Crystal & Case & Functional & Remark & Result \\
\hline
W-doped β-Ga$_2$O$_3$ (C2/m, 8.33% of Ga sites substituted, 3.2×10²¹ cm⁻³) & periodic array of neutral dopants, site beside 6 O, at the undoped r2SCAN lattice, site symmetry m & r2SCAN & not checked against measurements; dopant states pin the Fermi level, so the carrier count is an estimate & change from spin-orbit coupling in the Fermi level's depth in the band (undoped host with as many electrons in rigid bands) 0.000 eV \\
a shorted capacitor of tetragonal (P4mm) PbTiO3 (001) between Al(001) electrodes & 17 cation planes thick, ending in TiO2, fcc Al strained to fit the film, abrupt single-domain model & r2SCAN+rVV10 & not checked against measurements; carriers spilled into the film in r2SCAN+rVV10, so barriers and fields reflect a pinned band edge, not the interface & out-of-plane polarization in the film's middle as a share of the bulk's 93 % \\